Q: What does r2SCAN give for V3Cr (P4/mmm) (fixed Ta3Cr cell) (remark: doubtful; without LO-TO splitting)?
A: The highest phonon wavenumber at q = 0 (without LO–TO splitting) is 208 cm-1.

Q: What does PBEsol give for Mn3SnGe2 (P6/mmm) (remark: without LO-TO splitting)?
A: The highest phonon wavenumber at q = 0 (without LO–TO splitting) is 317 cm-1.

Q: What does r2SCAN give for AlIn3P4 (P-43m) (under uniaxial strain of -1% in the [111] direction) (remark: without LO-TO splitting)?
A: The highest phonon wavenumber at q = 0 (without LO–TO splitting) is 401 cm-1.

Q: What does r2SCAN give for Ga3BP3Sb (Amm2) (remark: without LO-TO splitting)?
A: The highest phonon wavenumber at q = 0 (without LO–TO splitting) is 606 cm-1.

Q: What does PBEsol give for Ca2Ag3 (P-3m1) (remark: without LO-TO splitting)?
A: The highest phonon wavenumber at q = 0 (without LO–TO splitting) is 190 cm-1.

Q: What does HSE06 give for FrGaO2 (I-42d) (remark: without LO-TO splitting)?
A: The highest phonon wavenumber at q = 0 (without LO–TO splitting) is 826 cm-1.

Task: estimate the PBEsol result for NaLuSb2O6 (R3) (fixed NaLuBi2O6 cell) (remark: without LO-TO splitting).
Answer: highest phonon wavenumber at q = 0 (without LO–TO splitting) 610 cm-1

Q: What does PET-MAD-S 1.6 (machine-learned potential) give for HfScCu (I4mm) (remark: without LO-TO splitting)?
A: The highest phonon wavenumber at q = 0 (without LO–TO splitting) is 204 cm-1.

Task: estimate the r2SCAN result for Sn4SSe2Te (Cmmm) (fixed Pb4SSe2Te cell) (remark: without LO-TO splitting).
Answer: highest phonon wavenumber at q = 0 (without LO–TO splitting) 141 cm-1

Q: What does GFN1-xTB (tight binding) give for SiSn (P63mc) (ε_biax = -1.5% in the (0001) plane, all other strains zero) (remark: without LO-TO splitting)?
A: The highest phonon wavenumber at q = 0 (without LO–TO splitting) is 372 cm-1.

Task: estimate the HSE06 result for B2 CoFe (Pm-3m) (-2.4% biaxial strain in the (110) plane) (remark: without LO-TO splitting).
Answer: highest phonon wavenumber at q = 0 (without LO–TO splitting) 312 cm-1

Task: estimate the rVV10 result for SnCl3Br (Pmn21) (at 4.5 GPa) (remark: without LO-TO splitting).
Answer: highest phonon wavenumber at q = 0 (without LO–TO splitting) 375 cm-1

Task: estimate the PBEsol result for RuAsTe (P21/c) (remark: without LO-TO splitting).
Answer: highest phonon wavenumber at q = 0 (without LO–TO splitting) 269 cm-1

Task: estimate the SevenNet-0 (machine-learned potential) result for Sr3Ga2S6 (I4/mmm) (remark: without LO-TO splitting).
Answer: highest phonon wavenumber at q = 0 (without LO–TO splitting) 388 cm-1

Task: estimate the MACE-MPA-0 (machine-learned potential) result for Pb5Se3Te2 (Immm) (at 4 gigapascals) (remark: without LO-TO splitting).
Answer: highest phonon wavenumber at q = 0 (without LO–TO splitting) 171 cm-1

Q: What does PET-OMat-S (machine-learned potential) give for Co5IrNi3 (P31m) (remark: without LO-TO splitting)?
A: The highest phonon wavenumber at q = 0 (without LO–TO splitting) is 265 cm-1.